| Formula | Symmetry | Case | Functional | Remark | Result | observed |
|---|---|---|---|---|---|---|
| Ni7Ge | Fm-3m | - | r2SCAN | - | density of states within about 0.2 eV of the Fermi level 0.885 states/eV per atom; spin polarisation near the Fermi level -61.80 %; largest spin moment on one atom 0.851 μB | - |
| Be2Si2P3As | C2 | - | HSE06 | - | calculated smallest direct gap 1.816 eV | - |
| SiO2 (silicon dioxide) | I-42d | +1% uniaxial strain parallel to [110] | r2SCAN | - | lowest optical phonon at the zone centre (negative if imaginary) 135.6 cm⁻¹; mean electronic relative permittivity 2.140; long-wavelength refractive index (mean over directions) 1.463 | unstrained SiO2 (amorphous): electronic permittivity = 2.15 (high-frequency dielectric constant); unstrained SiO2 (amorphous, fused quartz): refractive index = 1.46 (visible) |
| Cr8AlIn | P-1 | - | MACE-MPA-0 (machine-learned potential) | not the ground state | volume 13 Å³/atom | - |
| Sn2Bi2STe4 | R3m | - | r²SCAN+rVV10 | - | lowest optical phonon at the zone centre (negative if imaginary) 24.98 cm⁻¹ | - |
| BeTe (beryllium telluride) | P4_2/mnm | - | AM05 | - | calculated smallest direct gap 2.222 eV | BeTe (zinc blende, F-43m): smallest direct gap = 4.1 eV (300 K, optical reflection) |
| wurtzite CdSe | P63mc | - | HSE06 | - | density 5.477 g/cm³; mean distance to the nearest neighbour 2.660 Å; lattice constant a 4.348 Å; lattice constant c 7.088 Å; mean distance from the Se site to its 4 nearest neighbours 2.661 Å | density = 5.6738 g/cm³ (wurtzite, 298 K, X-ray density), a = 4.3 Å (hexagonal, point group 6mm, single crystal) |
| wurtzite BeO | P63mc | +2% uniaxial strain along [11-20], other dimensions held | DD-r²SCANH | - | calculated smallest direct gap 11.23 eV | unstrained BeO (P63mc): band gap = 10.5 eV (300 K, average over anisotropy) |
| Cs2KInBrCl3 | Pm | - | revTPSS | doubtful: it includes the strain energy of another functional's geometry | energy of mixing from Cs2KInBr4 and Cs2KInCl4 in the P2/m structure 3.778 meV/atom | - |
| In2Si2S3O3 | P1 | +1% uniaxial strain along [001] | HSE06 | - | lowest optical phonon at the zone centre (negative if imaginary) 59.06 cm⁻¹ | - |
| MnGe2I6 | C2/m | - | HISS | - | largest spin moment on one atom 4.734 μB | - |
| SnO2 (stannic oxide) | Cc | - | SCAN | - | calculated smallest direct gap 2.765 eV | SnO2 (P42/mnm): band gap = 3.6 eV (0 K) |
| Te2O3F2 | P-1 | (001) biaxial strain, ε = +2% | rVV10 | without LO-TO splitting | highest zone-center phonon frequency 666 cm-1 | - |
| CaCdNH | P63mc | - | PBEsol+D3(BJ)-ATM | - | hole mass (harmonic mean over directions) 0.757 m_e; shear modulus (Hill average) 44.13 GPa; Young's modulus (Hill average) 109.9 GPa; elastic constant C11 161.2 GPa; elastic constant C12 43.19 GPa | - |
| RbBaBi | P6_3/mmc | - | r2SCAN | - | mean electron effective mass 0.14 m_e | - |
| SiSn | P6_3mc | (0001) biaxial strain, ε = -1.5% | MACE-MPA-0 (machine-learned potential) | - | volume 27 Å³/atom | - |
| K2NaP | F-43m | - | PBEsol | - | mean electron effective mass 0.14 m_e | - |
| NbAg3 | P4/nmm | - | HSE06 | - | volume 18 Å³/atom | - |
| AlTlBi2 | I-42d | - | LDA | - | volume 35 Å³/atom | - |
| Hg3ZnTe4 | Pm | -3.6% [100] uniaxial strain, lateral dimensions fixed | Stillinger-Weber (force field) | - | lowest optical phonon at the zone centre (negative if imaginary) 39.07 cm⁻¹ | - |
| Na3Li3TePo2 | Imm2 | - | PET-MAD-S 1.6 (machine-learned potential) | - | volume 29 Å³/atom | - |
| gamma′-Ni3Ga | - | - | OFR2 | - | net magnetic moment 0.2 μB/atom | Ni3Ga (Pm-3m): saturation moment per atom = 0.029 μB (doped with 0.1 at.% Fe; printed per Fe atom, magnetization) |
| BaLaCu2As2 | P-3m1 | - | PET-OMat-S (machine-learned potential) | - | elastic constant C44 35.48 GPa; Poisson's ratio (Hill average) 0.248; longitudinal speed of sound in a polycrystal 4.193 km/s; transverse speed of sound in a polycrystal 2.426 km/s; elastic Debye temperature 279.6 K | - |
| CuInAl3GaO8 | R3m | (0001) biaxial strain, ε = -1% | r2SCAN | - | energy relative to the unstrained cell 2.187 meV/atom; mean in-plane stress, positive in tension -3.513 GPa | - |